DFT results

| compound | space group | system | functional | remark | result |
|---|---|---|---|---|---|
| LuAgSn | P63mc, No. 186 | - | DFT-r2SCAN | - | D(E) averaged from about 0.2 eV below to about 0.2 eV above E_F 0.138 states/eV per atom |
| Sr2Pd6BSi | C2/m | neutral Sr vacancy, 30-atom cell | BEEF-vdW | - | D(E) averaged from about 0.4 eV below to about 0.4 eV above E_F 0.401 states/eV per atom |
| TaNb3Ir5 | Imm2 | - | r2SCAN+SOC | doubtful: the cells may differ in a second way, such as a distortion that only some of them made, so their differences needn't come from the stated change | D(E) averaged from about 0.4 eV below to about 0.4 eV above E_F 0.574 states/eV per atom |
| Sr2PdGa3 | P-6m2, No. 187 | - | DFT-HSE06 | - | D(E) averaged from about 0.4 eV below to about 0.4 eV above E_F 0.456 states/eV per atom |